DFT results

Task: estimate the r2SCAN result for La5Co2Pd [I4/mcm].
Answer: Fermi-level density of states 0.79 per eV per atom

Q: What does r2SCAN give for AmOCl [P4/nmm]?
A: The Fermi-level density of states is 0.33 per eV per atom.

Task: estimate the r2SCAN+rVV10 result for Eu3GaP3 [Cmce].
Answer: Fermi-level density of states 0.40 per eV per atom

Task: estimate the r2SCAN result for Sc3TiGa4 [Pmma].
Answer: Fermi-level density of states 0.39 per eV per atom

Q: What does r2SCAN give for Y2Ni3Cu [P63/mmc]?
A: The Fermi-level density of states is 0.47 per eV per atom.

Q: What does r2SCAN give for Ti2AlSn3 [Amm2]?
A: The Fermi-level density of states is 0.38 per eV per atom.

Task: estimate the r2SCAN result for Ni2N [P4/mmm].
Answer: Fermi-level density of states 0.66 per eV per atom

Task: estimate the r2SCAN+U result for KCr2O4 [P2/m].
Answer: Fermi-level density of states 0.41 per eV per atom

Task: estimate the r2SCAN+rVV10 result for Mn2NbSe6 [C2/m].
Answer: Fermi-level density of states 0.34 per eV per atom

Q: What does r2SCAN give for Y4Mg3Al [R-3m]?
A: The Fermi-level density of states is 0.85 per eV per atom.

Q: What does r2SCAN give for Sr2CuAg4Al5 [Amm2]?
A: The Fermi-level density of states is 0.30 per eV per atom.

Q: What does r2SCAN give for Ca2Ni3Si2 [Pmma]?
A: The Fermi-level density of states is 0.58 per eV per atom.

Q: What does r2SCAN give for Ca5Rh2Sb [I4/mcm]?
A: The Fermi-level density of states is 0.44 per eV per atom.

Q: What does r2SCAN+rVV10 give for Cu2AsTe4 [P-42m]?
A: The Fermi-level density of states is 0.57 per eV per atom.

Task: estimate the r2SCAN result for Ce2Rh2Ga [C2/c].
Answer: Fermi-level density of states 1.19 per eV per atom

Q: What does r2SCAN give for Sc4Cu2In5 [P2/m]?
A: The Fermi-level density of states is 0.49 per eV per atom.

Task: estimate the r2SCAN result for Y2Rh2Ga [C2/c].
Answer: Fermi-level density of states 0.46 per eV per atom

Task: estimate the r2SCAN result for Ru3AlGe2 [P4/mmm].
Answer: Fermi-level density of states 0.26 per eV per atom

Q: What does r2SCAN give for FePd8Al2 [C2/m]?
A: The Fermi-level density of states is 0.46 per eV per atom.

Q: What does r2SCAN+rVV10 give for RbTl2CeI8 [P-1]?
A: The Fermi-level density of states is 0.34 per eV per atom.

Q: What does r2SCAN+rVV10 give for Y5As4Te [C2/m]?
A: The Fermi-level density of states is 0.20 per eV per atom.

Task: estimate the r2SCAN result for Y2Pt4ZnAl3 [P-4m2].
Answer: Fermi-level density of states 0.47 per eV per atom

Q: What does r2SCAN give for Ir3Ga7 [Im-3m]?
A: The Fermi-level density of states is 0.32 per eV per atom.

Q: What does r2SCAN give for Sc2Pt2Si3 [Cmcm]?
A: The Fermi-level density of states is 0.37 per eV per atom.

Task: estimate the r2SCAN result for YSc2AuC [P4/mmm].
Answer: Fermi-level density of states 0.57 per eV per atom

Q: What does r2SCAN give for Sc2RhAl [P4/mmm]?
A: The Fermi-level density of states is 0.55 per eV per atom.

Q: What does r2SCAN give for La3Ga4Al7 [C2/m]?
A: The Fermi-level density of states is 0.26 per eV per atom.

Task: estimate the r2SCAN result for Hf3Zr4TaN8 [R-3m].
Answer: Fermi-level density of states 0.33 per eV per atom

Q: What does r2SCAN give for TiIn2 [Cmmm]?
A: The Fermi-level density of states is 0.45 per eV per atom.

Task: estimate the r2SCAN result for Ti3Ni7As4 [C2/m].
Answer: Fermi-level density of states 0.57 per eV per atom

Task: estimate the r2SCAN result for Ag3SeF2 [Immm].
Answer: Fermi-level density of states 0.24 per eV per atom

Task: estimate the r2SCAN result for PdPtZn3 [Cmcm].
Answer: Fermi-level density of states 0.30 per eV per atom